{"formula": "(331) LiMgPtSn surface", "sg": "F-43m", "xc": "r²SCAN+rVV10", "surface formation energy [J/m2]": 1.12}
{"formula": "InNSr2", "sg": "Cmcm", "xc": "HSE06", "calculated E_gap [eV]": 0.00}
{"formula": "TaSbO5", "sg": "Cc", "xc": "the study of doping limits (r²SCAN, against HSE06's band edges)", "p-type dopability limit above the valence band edge [eV]": 1.04, "E_CBM − E_pin for n-type doping [eV]": 0.17}
{"formula": "LiAlSi", "sg": "F-43m", "case": "(110) surface", "xc": "r²SCAN+rVV10", "surface formation energy [J/m2]": 1.04}
{"formula": "GaAs doped to 10^19.25 cm⁻³ with zinc, grown at 875 °C in 10^−1 bar of hydrogen with the anion chemical potential a fraction 0.5 of the way from the anion-poor to the anion-rich limit, and subsequently annealed at 475 °C", "xc": "VASP (PBEsol)", "remark": "in holes, at the solubility limit", "log10 doping limit (cm⁻³)": 20.70}
{"formula": "Br–Si–NH–Si–H dimer under +2% strain", "xc": "VASP (PBE, initial state)", "2p core-level shift (CLS) of the right-hand silicon atom [eV]": 0.01}
{"formula": "(121) Ag4Nd3Si4 surface", "sg": "Immm", "xc": "r²SCAN", "meta-GGA (r2SCAN) adsorption energy for *H [eV]": -0.55}
{"formula": "In3N4Nb2Sc3", "sg": "P-3m1", "xc": "the learned potential PET-MAD, at its own relaxed structure and not DFT's", "MLIP-relaxed volume [Å^3/atom]": 14.65, "ML-potential energy of formation for structures optimised with the same potential [eV per atom]": -1.338, "ML-potential decomposition energy (negative if stable, all structures relaxed with the same potential) [meV atom⁻¹]": 65}
{"formula": "BrMoSe", "sg": "F-43m", "xc": "r²SCAN+rVV10", "net spin moment [μB per atom]": 0.00}
{"formula": "MgNdNi2", "sg": "Pmma", "xc": "r²SCAN", "ΔE_f [eV per atom]": -0.23}
{"formula": "eta-Hf3N2", "xc": "r²SCAN", "net spin moment [μB per atom]": 0.00}
{"formula": "Ba3N10Ta5", "sg": "Cm", "xc": "PBE", "V/N [Å^3/atom]": 15.4}